{"formula": "zinc-blende InP", "sg": "F-43m", "case": "Be on In's site next to Si on In's site, charge 0, Cs symmetry, local vibrational mode: the 2nd highest of 12 found about its light atoms", "xc": "r²SCAN", "remark": "further local modes may be missing; the cell may be too small", "angle between ⟨100⟩ and the displacement of the defect Be atom [degrees]": 13}